compound & space group & theory & result & experiment \\
\hline
Y$_{2}$Ru & I4/mmm & r2SCAN+rVV10 & Y 4d partial density of states at the Fermi level per eV per Y atom 0.35; Ru 4d partial density of states at the Fermi level per eV per Ru atom 0.23 & - \\
δ-Cr & - & r2SCAN & compression modulus 275 GPa & Cr (bcc, Im-3m): bulk modulus 160 GPa \\